Simulation summary

1. monoclinic ordered Ga<sub>0.6</sub>Al<sub>0.4</sub>Bi (C2): r²SCAN+D4 volume 31.8 Å³/atom
2. GaAlSb2 (R3m), at 2 GPa: r²SCAN volume 28.2 Å³/atom
3. Sn2Cd3SSe4 (R3m): PET-OMat-S (machine-learned potential) volume 24.8 Å³/atom
4. Li3MoO3F3 (R3), at 1.5 GPa: r²SCAN volume 10.0 Å³/atom